First-principles data

[LAK] Au2PbSn3 (P42/mcm, #132) (remark: doubtful: it includes the strain energy of another functional's geometry): total energy with respect to the Pn-3m-ordered phase = -11.68 meV atom⁻¹